Computed values

As measured, TiO2 (I41/amd) has a band gap of 3.2 eV (anatase, bulk). At the GW (G0W0 from PBE) level, anatase TiO2 shows a calculated energy gap of 3.50 eV. According to PBEsol, Na3Bi2 (No. 15) has a V/N of 29.8 A^3/atom. As measured, Ag (Fm-3m) has a Poisson's ratio of 0.37 (fcc), a longitudinal speed of sound of 3600 m/s (typical value), a transverse speed of sound of 1.61 km/s (isotropic) and a Debye temperature of 215 K (fcc, 298 K). At the PBEsol level, Ag (Fm-3m) shows a Voigt-Reuss-Hill Poisson ratio ν_VRH of 0.366, a polycrystalline longitudinal sound velocity of 3.944 km s⁻¹, a transverse elastic wave velocity in the polycrystal of 1.813 km s⁻¹ and a θ_D^el of 238.2 K. At the rev-vdW-DF2 level, CdO (No. 129) (remark: doubtful) shows a density of states N(E) averaged over approximately E_F ± 0.2 eV of 0.132 states/eV per atom. According to PBEsol, Pb3SnRu2O9 (No. 123) (under biaxial strain of +1.5% in the (110) plane) has a V/N of 12.9 A^3/atom. At the HSE06 level, an atomically thin sheet of BePS3 shows a calculated energy gap of 3.10 eV. Measurements on CoFe (Pm-3m) find a = 2.855 Å (CsCl type (B2)) and a density of 8.2 g/cm³ (wairauite). According to PBE, B2 CoFe (No. 221) has an a of 2.850 Å, a mass per unit volume of 8.232 g/cc and an average nearest-neighbor distance of 2.468 Å. At the PET-OMat-S (machine-learned potential) level, chalcopyrite LiGaTe2 shows a stiffness matrix element C44 of 19.69 GPa, a Voigt-Reuss-Hill Poisson ratio ν_VRH of 0.273, a polycrystalline longitudinal sound velocity of 3.202 km s⁻¹, a transverse elastic wave velocity in the polycrystal of 1.790 km s⁻¹ and a θ_D^el of 189.3 K.